Simulation summary

slab model of the orthorhombic Pca21 HfO2 (111) surface (free-standing, 5 cation layers), polar c axis, 1 O replaced with F (2 F per O) on each face of a 45 Å² surface cell; one-shot HSE06 on r²SCAN+rVV10 orbitals and geometries (remark: not checked against measurements; the k-mesh can miss a band edge); bulk-based EA of the positively polarized surface 1.33 eV; electron affinity E_vac − EC (bulk EC, surface with negative bound polarization charge) 3.67 eV
a free-standing (-111) film of 2 cation layers cut from monoclinic (P21/c) ZrO2, bare; one-shot HSE06 on r²SCAN+rVV10 orbitals and geometries (remark: not checked against measurements; the k-mesh can miss a band edge); depth of the bulk conduction band minimum below the mean vacuum level of the two faces 2.40 eV
vacuum-separated Hf0.5Zr0.5O2 (011) slab containing 7 cation planes and constructed from the antipolar orthorhombic structure (space group Pbca), indices in the a, b, c = 10.0, 5.2, 5.1 Å setting, Hf/Zr alternating plane by plane, adsorbate-free; r²SCAN+rVV10 (remark: not checked against measurements; the k-mesh can miss a band edge); electron affinity χ referenced to the bulk CBM on the side with the higher vacuum level 2.49 eV; electron affinity χ of the lower-E_vac face, referenced to the bulk conduction band minimum 2.45 eV